AlPtRh2 (P4/mmm, No. 123) by PET-OMat-S (machine-learned potential) → lowest optical phonon at the zone centre (negative if imaginary) 110.8 cm⁻¹
K2TeBr4 (I4/mmm) by PBEsol → lowest optical phonon at the zone centre (negative if imaginary) 35.48 cm⁻¹, mean electronic relative permittivity 3.696, long-wavelength refractive index (mean over directions) 1.923, birefringence (extraordinary less ordinary index) -0.409
Hf5Pt3 (P-4m2), +3% uniaxial strain along [001], other dimensions held by r2SCAN → lowest optical phonon at the zone centre (negative if imaginary) 52.72 cm⁻¹
Hg3MgS2Te2 (R3m, No. 160) by r2SCAN → lowest optical phonon at the zone centre (negative if imaginary) 17.14 cm⁻¹
ScZr2MgN (P4/mmm), +1.6% biaxial strain in the (001) plane by PET-OMat-S (machine-learned potential) → lowest optical phonon at the zone centre (negative if imaginary) 170.2 cm⁻¹
InRh3 (Pm-3m, No. 221) by PET-OMat-S (machine-learned potential) → lowest optical phonon at the zone centre (negative if imaginary) 113.0 cm⁻¹
Mn2La2O3Te2 (I4/mmm, No. 139), at the lattice parameters of La2Mn2O3Se2 by r2SCAN → lowest optical phonon at the zone centre (negative if imaginary) 80.20 cm⁻¹
rock salt magnesium selenide, +3.6% [110]/[001] shear strain by PET-OMAD-S (machine-learned potential) → lowest optical phonon at the zone centre (negative if imaginary) 187.7 cm⁻¹, mean lattice thermal conductivity at 300 K 9.685 W/(m K), mean lattice thermal conductivity at 300 K with a single isotope of each element 9.935 W/(m K)
pyrophyllite dehydroxylate (Al2Si4O11) by rVV10 → lowest optical phonon at the zone centre (negative if imaginary) 72.26 cm⁻¹
Cd2Cs2SSe2 (C2/m, No. 12) by r2SCAN → lowest optical phonon at the zone centre (negative if imaginary) 30.60 cm⁻¹
Si4GeSn3 (Cm) by PET-OMat-S (machine-learned potential) → lowest optical phonon at the zone centre (negative if imaginary) 53.60 cm⁻¹
ScSnSbTe4 (R3m), -2% uniaxial strain along [0001] by rVV10 → lowest optical phonon at the zone centre (negative if imaginary) 33.11 cm⁻¹